Computed values

Sr2ZrF8 in C2/m was studied in r2SCAN+SOC, where its energy separation of the spin-split valence bands equals 0.00 meV, its valence-band spin-splitting strength α_v equals 0.00 eV Å, its energy separation of the spin-split conduction bands equals 0.00 meV and its conduction-band spin-splitting coefficient α equals 0.00 eV Å.
Within r2SCAN meta-GGA, ScHf5Si4 in P4/m is found to have a shortest Si–Si bond length of 2.46 Å, a NN Hf–Si separation of 2.74 Å and a NN Sc–Si separation of 2.77 Å.
Ti3Fe4Si4 in Immm was studied in r2SCAN meta-GGA, where its elastic stiffness C44 equals 92.9 GPa, its elastic stiffness C55 equals 108 GPa and its elastic stiffness C66 equals 112 GPa.
Y6GeC2S3 in C2/m was studied in r2SCAN meta-GGA, where its imaginary part of the dielectric constant due to interband transitions at 0.5 eV equals 6.7, its imaginary part of the dielectric constant due to interband transitions at 0.75 eV equals 10, its imaginary part of the dielectric constant due to interband transitions at 1 eV equals 9.4, its imaginary part of the dielectric constant due to interband transitions at 1.25 eV equals 8.5, its imaginary part of the dielectric constant due to interband transitions at 1.5 eV equals 8.6 and its imaginary part of the dielectric constant due to interband transitions at 2 eV equals 8.2.
Ba2NiGe3 in Fmmm was studied in r2SCAN meta-GGA, where its Ba 5p orbital occupancy per atom equals 6.0, its Ba 5p-band center vs. E_F (occupied states) equals -13.55 eV, its Ni 3d orbital occupancy per atom equals 9.0, its Ni 3d-band center vs. E_F (occupied states) equals -1.48 eV, its Ge 4s orbital occupancy per atom equals 1.5 and its Ge 4s-band center vs. E_F (occupied states) equals -8.26 eV.
Rb2LiCaCl5 in Cmc21 was studied in r2SCAN+rVV10, where its calculated direct gap E_g^dir equals 5.67 eV.
Within r2SCAN meta-GGA, BaCaAu2Ga2 in P-3m1 is found to have a lightness in the CIE L*a*b* color space of 84, an a* of -7, a CIELAB yellow-blue coordinate b* of 2 and a C*_ab of 7.
Y4NiTe in Pnma was studied in r2SCAN meta-GGA, where its Bader volume averaged over Y sites equals 21.3 Å^3, its Bader volume averaged over Ni sites equals 32.4 Å^3 and its Bader volume averaged over Te sites equals 39.9 Å^3.